Computed values

Calculations on sodium on the magnesium site (site 2 of 2) in rhombohedral Mg2AlNbO6 (No. 146) (1 in every 8 substituted) with PBE yield a net μ_spin per cell of 0.963 Bohr magnetons and a largest single-site spin moment (m_max) of 0.111 Bohr magnetons.